Task: estimate the hybrid DFT (HSE06) result for Sr_i⁰ in Li2SrSe2 (space group P-3m1) (30-atom cell) (remark: doubtful).
Answer: M_tot per cell 0.500 μB and largest local magnetic moment (spin contribution) 0.012 μB

Task: estimate the DFT (r2SCAN) result for Li_i⁰ in RbNaIrF6 (space group P312) (27-atom cell).
Answer: M_tot per cell 2 μB and largest local magnetic moment (spin contribution) 0.404 μB

Task: estimate the sX-LDA result for S_O (site 12 of 13) in Ta3V3O13 (space group Cm) (1 in 26).
Answer: M_tot per cell 8 μB and largest local magnetic moment (spin contribution) 1.932 μB

Task: estimate the TASK result for Au_Mg in Ca3MgO4 (space group Pmmm) (1 in 4).
Answer: M_tot per cell 0.999 μB and largest local magnetic moment (spin contribution) 0.471 μB

Q: What does DFT (PBEsol) give for In_V in TaVO5 (space group Pnma) (1 in 4)?
A: The M_tot per cell is 2 μB and the largest local magnetic moment (spin contribution) is 0.382 μB.

Task: estimate the DFT (r2SCAN) result for Ti substituting for Zn (site 3 of 8) in ZnS (space group P3m1) (1 in 24).
Answer: M_tot per cell 2 μB and largest local magnetic moment (spin contribution) 1.484 μB

Task: estimate the r²SCAN+D3(BJ) result for Au_Mg in ilmenite-type magnesium metagermanate (space group R-3) (1 in 8).
Answer: M_tot per cell 1 μB and largest local magnetic moment (spin contribution) 0.501 μB

Q: What does DFT (PBEsol) give for a neutral Ge vacancy in ScGeNbO6 (space group P42nm) (36-atom cell) (remark: doubtful: the cell isn't fully relaxed)?
A: The M_tot per cell is 2.89 μB and the largest local magnetic moment (spin contribution) is 0.570 μB.

Q: What does MS-PBEl give for V_P⁰ in RaCd2P2 (space group I4/mmm) (25-atom cell) (remark: doubtful: the moment doesn't fit the electron count, so bands are partly filled on this k-mesh)?
A: The M_tot per cell is 0.852 μB and the largest local magnetic moment (spin contribution) is 0.029 μB.

Task: estimate the rev-vdW-DF2 result for Bi_Si (site 2 of 2) in ScSi2NbO8 (space group I-4) (1 in 4) (remark: doubtful: the moment doesn't fit the electron count, so bands are partly filled on this k-mesh).
Answer: M_tot per cell 0.587 μB and largest local magnetic moment (spin contribution) 0.101 μB

Task: estimate the r²SCAN+SOC result for a neutral H interstitial in Li2TiN2 (space group P-3m1) (45-atom cell).
Answer: M_tot per cell 1 μB, largest local magnetic moment (spin contribution) 0.225 μB and max. abs. orbital moment on a single atom 0.001 μB

Q: What does DFT (LDA) give for H_i⁰ in Rb2P3 (space group Fmmm) (30-atom cell) (remark: doubtful: the moment doesn't fit the electron count, so bands are partly filled on this k-mesh)?
A: The M_tot per cell is 0.820 μB and the largest local magnetic moment (spin contribution) is 0.189 μB.

Task: estimate the DFT (r2SCAN) result for Al substituting for Co (next to 6 Co, 3 Cu and 3 Ni) in Co4NiCu (space group R3) (1 in 16) (remark: doubtful).
Answer: M_tot per cell 29.4 μB

Task: estimate the DD-RSH-CAM result for Y_Ca in SrCaPI (space group R3m) (1 in 7) (remark: doubtful).
Answer: M_tot per cell 0.250 μB and largest local magnetic moment (spin contribution) 0.039 μB

Task: estimate the PBEsol+SOC result for H_i⁰ in K2HN3C3O3 (space group Cmcm) (24-atom cell).
Answer: M_tot per cell 1 μB, largest local magnetic moment (spin contribution) 0.269 μB and max. abs. orbital moment on a single atom 0.000 μB

Q: What does r²SCAN+D3(BJ) give for Sb_Se (site 3 of 3) in ordered KTe0.5Se1.5 (space group P21/c) (1 in 12)?
A: The M_tot per cell is 1 μB and the largest local magnetic moment (spin contribution) is 0.137 μB.

Task: estimate the r²SCAN+rVV10 result for a neutral Ga vacancy (site 2 of 2) in Ga6AlAs7 (space group R3) (42-atom cell) (remark: doubtful).
Answer: M_tot per cell 0.000 μB and largest local magnetic moment (spin contribution) 0.000 μB

Task: estimate the PBEsol+D3(BJ) result for Cu_Si⁰ (site 1 of 2) in CuGaSi2O6 (space group R3) (40-atom cell).
Answer: M_tot per cell 3 μB and largest local magnetic moment (spin contribution) 0.611 μB

Task: estimate the PBEsol+U+SOC result for N_O (site 1 of 3) in SmMoO4Cl (space group C2/m) (12.5% N).
Answer: M_tot per cell 10.91 μB, largest local magnetic moment (spin contribution) 4.868 μB and max. abs. orbital moment on a single atom 2.569 μB

Q: What does DFT (r2SCAN) give for V_Ge⁰ in Sn2Ge3SiN8 (space group R3m) (28-atom cell)?
A: The M_tot per cell is 4 μB and the largest local magnetic moment (spin contribution) is 0.651 μB.

Q: What does DFT (r2SCAN) give for Mn_Li (12-fold site) in Li8PtO6 (space group R-3) (12.5% Mn)?
A: The M_tot per cell is 4 μB and the largest local magnetic moment (spin contribution) is 3.292 μB.

Q: What does DD-r²SCANH give for Ta substituting for Cu in delafossite CuAlO2 (space group R-3m) (6.25% Ta)?
A: The M_tot per cell is 2 μB and the largest local magnetic moment (spin contribution) is 1.115 μB.

Q: What does DFT (PBEsol) give for Sn substituting for Sb in CsLi2Sb (space group Pmmn) (1 in 8) (remark: doubtful)?
A: The M_tot per cell is 0.500 μB and the largest local magnetic moment (spin contribution) is 0.116 μB.

Task: estimate the r²SCAN+rVV10 result for Cd_Mn (next to 4 Br and 2 S) in MnBiS2Br (space group C2/m) (1 in 6) (remark: not the ground state).
Answer: M_tot per cell 25 μB and largest local magnetic moment (spin contribution) 4.530 μB

Task: estimate the DFT (PBEsol) result for Te_Cl in SrHOCl (space group P63mc) (1 in 8).
Answer: M_tot per cell 1 μB and largest local magnetic moment (spin contribution) 0.448 μB

Task: estimate the DFT (PBEsol) result for Cu_i⁰ in Rb2PdN2O4Cl2 (space group Cmce) (44-atom cell) (remark: doubtful: the cell isn't fully relaxed).
Answer: M_tot per cell 1 μB and largest local magnetic moment (spin contribution) 0.203 μB

Task: estimate the BEEF-vdW result for Sb_Se in AgCd2GaSe4 (space group I-42m) (1 in 16) (remark: doubtful: the moment doesn't fit the electron count, so bands are partly filled on this k-mesh).
Answer: M_tot per cell 0.809 μB and largest local magnetic moment (spin contribution) 0.169 μB

Q: What does hybrid DFT (HSE06) give for Zr_Y (6-fold site) in Y7RuI12 (space group R-3) (1 in 14)?
A: The M_tot per cell is 6.951 μB and the largest local magnetic moment (spin contribution) is 1.632 μB.

Task: estimate the DFT (r2SCAN) result for V_Ba⁰ (site 1 of 3) in Ba3Mn2CoO9 (space group R3m) (30-atom cell).
Answer: M_tot per cell 3.999 μB and largest local magnetic moment (spin contribution) 2.556 μB

Q: What does DFT (r2SCAN) give for Ag_Sr in BaSrTiS4 (space group P21/m) (1 in 4)?
A: The M_tot per cell is 0.996 μB and the largest local magnetic moment (spin contribution) is 0.205 μB.

Q: What does r²SCAN+D4 give for Cd_Li in trigonal potassium lithium sulfate (1 in 6)?
A: The M_tot per cell is 1 μB and the largest local magnetic moment (spin contribution) is 0.193 μB.

Task: estimate the DFT (PBEsol) result for H_i⁰ in RbLi2InCl6 (space group R-3) (30-atom cell).
Answer: M_tot per cell 1 μB and largest local magnetic moment (spin contribution) 0.300 μB